Q: What does DFT-PBE give for monoclinic yttrium tantalum niobium oxide Y2TaNbO8 in P2, monoclinic?
A: The shortest Nb–neighbor distance in the first coordination shell is 1.863 Å and the d_max from Nb to its first coordination shell is 1.991 Å.

Task: estimate the DFT-PBEsol result for monoclinic tantalum niobium oxide TaNbO5 in P2/m, monoclinic.
Answer: shortest Nb–neighbor distance in the first coordination shell 1.898 Å and d_max from Nb to its first coordination shell 2.210 Å

Q: What does DFT-PBE give for monoclinic TaNbCN in Cm, monoclinic?
A: The shortest Nb–neighbor distance in the first coordination shell is 2.234 Å and the d_max from Nb to its first coordination shell is 2.271 Å.

Q: What does DFT-PBE give for Ti3NbB4 in Pm?
A: The shortest Nb–neighbor distance in the first coordination shell is 2.386 Å and the d_max from Nb to its first coordination shell is 2.569 Å.

Task: estimate the DFT-PBEsol result for monoclinic TaNb5C3N3 in Cm, monoclinic.
Answer: shortest Nb–neighbor distance in the first coordination shell 2.167 Å and d_max from Nb to its first coordination shell 2.273 Å

Q: What does DFT-PBE give for monoclinic tantalum niobium carbide Ta7NbC8 in C2/m, monoclinic?
A: The shortest Nb–neighbor distance in the first coordination shell is 2.250 Å and the d_max from Nb to its first coordination shell is 2.253 Å.

Q: What does DFT (r2SCAN) give for monoclinic tantalum niobium nitride TaNb4N5 in Cm, monoclinic?
A: The shortest Nb–neighbor distance in the first coordination shell is 2.228 Å and the d_max from Nb to its first coordination shell is 2.242 Å.

Task: estimate the PBE+D3(BJ) result for NbPtS4 in P2/m.
Answer: shortest Nb–neighbor distance in the first coordination shell 2.441 Å and d_max from Nb to its first coordination shell 2.486 Å

Q: What does DFT-PBEsol give for Ti5Nb2NiSi8 in Pm?
A: The shortest Nb–neighbor distance in the first coordination shell is 2.508 Å and the d_max from Nb to its first coordination shell is 2.749 Å.

Task: estimate the DFT-PBEsol result for TaNbN in Cm.
Answer: shortest Nb–neighbor distance in the first coordination shell 2.143 Å and d_max from Nb to its first coordination shell 2.155 Å

Q: What does DFT-PBEsol give for monoclinic tantalum niobium vanadium nitride TaNb2V3N6 in Pm, monoclinic?
A: The shortest Nb–neighbor distance in the first coordination shell is 2.104 Å and the d_max from Nb to its first coordination shell is 2.224 Å.

Task: estimate the DFT-PBE result for monoclinic tantalum niobium phosphide TaNbP4 in Cm, monoclinic.
Answer: shortest Nb–neighbor distance in the first coordination shell 2.580 Å and d_max from Nb to its first coordination shell 2.634 Å

Task: estimate the PBE+D3(BJ) result for monoclinic NbWS3Te in Pm, monoclinic.
Answer: shortest Nb–neighbor distance in the first coordination shell 2.418 Å and d_max from Nb to its first coordination shell 2.487 Å

Q: What does DFT-PBE give for monoclinic titanium tantalum niobium nitride Ti2TaNbN4 in P2/m, monoclinic?
A: The shortest Nb–neighbor distance in the first coordination shell is 2.209 Å and the d_max from Nb to its first coordination shell is 2.211 Å.

Q: What does DFT-PBE give for monoclinic Nb-Co-Cu compound Nb4Co7Cu in P2/m, monoclinic?
A: The shortest Nb–neighbor distance in the first coordination shell is 2.754 Å and the d_max from Nb to its first coordination shell is 2.987 Å.

Task: estimate the DFT-PBE result for monoclinic lutetium tantalum niobium oxide Lu2TaNbO8 in P2, monoclinic.
Answer: shortest Nb–neighbor distance in the first coordination shell 1.866 Å and d_max from Nb to its first coordination shell 1.988 Å

Task: estimate the DFT-PBEsol result for monoclinic titanium niobium molybdenum sulfide Ti2NbMoS8 in C2/m, monoclinic.
Answer: shortest Nb–neighbor distance in the first coordination shell 2.443 Å and d_max from Nb to its first coordination shell 2.443 Å

Q: What does DFT-PBEsol give for baddeleyite-type NbNO in P21/c, monoclinic?
A: The shortest Nb–neighbor distance in the first coordination shell is 1.986 Å and the d_max from Nb to its first coordination shell is 2.170 Å.

Q: What does DFT (r2SCAN) give for Nb2CN in Pm (-3% biaxial strain in the (100) plane) (remark: doubtful: the k-mesh, or the interpolation on it, may be too coarse)?
A: The shortest Nb–neighbor distance in the first coordination shell is 2.107 Å.

Task: estimate the DFT-PBEsol result for monoclinic Ti-Nb-Co-Al compound Ti2NbCo4Al5 in Pm, monoclinic.
Answer: shortest Nb–neighbor distance in the first coordination shell 2.615 Å and d_max from Nb to its first coordination shell 2.758 Å

Q: What does DFT-PBE give for monoclinic hafnium niobium vanadium oxide HfNbV2O8 in C2/m, monoclinic?
A: The shortest Nb–neighbor distance in the first coordination shell is 1.987 Å and the d_max from Nb to its first coordination shell is 2.028 Å.

Q: What does DFT-PBEsol give for monoclinic NbTi3Si3Ge in Pm, monoclinic?
A: The shortest Nb–neighbor distance in the first coordination shell is 2.582 Å and the d_max from Nb to its first coordination shell is 2.968 Å.

Q: What does DFT (r2SCAN) give for monoclinic LaLuTaNbO8 in P2, monoclinic?
A: The shortest Nb–neighbor distance in the first coordination shell is 1.862 Å and the d_max from Nb to its first coordination shell is 1.964 Å.

Q: What does DFT-PBEsol give for monoclinic Nb-W compound Nb2W5 in C2/m, monoclinic?
A: The shortest Nb–neighbor distance in the first coordination shell is 2.753 Å and the d_max from Nb to its first coordination shell is 2.776 Å.

Task: estimate the DFT-PBEsol result for monoclinic ruthenium vanadium niobium oxide RuV2NbO8 in Cm, monoclinic.
Answer: shortest Nb–neighbor distance in the first coordination shell 1.794 Å and d_max from Nb to its first coordination shell 2.238 Å